Sn4Ge3Si9 [Pm], neutral Ge vacancy (next to 2 Ge, 1 Si and 1 Sn), 32-atom simulation cell, with respect to the elemental phases by optB86b-vdW (remark: doubtful: it includes the strain energy of another functional's geometry) => defect formation enthalpy ΔH_f 1.2 eV